Calculated properties

## K2NiF4-type TiEu2O4, (0 0 1)-oriented surface
RPBE results
remark: on (001), C next to Eu, O to Eu and O
RPBE energy of CO2 fragments coadsorbed on neighboring sites: 2.88 eV

## InSbSe (Pbam), (1 0 0)-oriented surface
RPBE results
remark: on (100), C nearest to In, O to In and Sb
RPBE energy of CO2 fragments coadsorbed on neighboring sites: 1.87 eV

## DySb (Fm-3m), (1 0 0)-oriented surface
RPBE results
remark: on (100), C next to Dy, O to Dy and Sb
RPBE energy of CO2 fragments coadsorbed on neighboring sites: 0.05 eV

## FeCo6Ga3 (P21/m), (10-2) surface
RPBE results
remark: on (10−2), C next to Fe, O to Co, Fe and Ga
RPBE energy of CO2 fragments coadsorbed on neighboring sites: 0.01 eV

## Zn11Zr (I41/amd), (1 0 0)-oriented surface
RPBE results
remark: on (100), next to Zn
RPBE energy of CO2 fragments coadsorbed on neighboring sites: 0.31 eV

## Bi3Ga4As (P-43m), (1 1 0)-oriented surface
RPBE results
remark: on the Ga2BiAs side of (110), C nearest to Ga, O to Bi and Ga
RPBE energy of CO2 fragments coadsorbed on neighboring sites: 1.35 eV

## ZrAuZn4 (P6/mmm), (0001) surface
RPBE results
remark: on (0001), C next to Au, O to Zn and Zr
RPBE energy of CO2 fragments coadsorbed on neighboring sites: 0.32 eV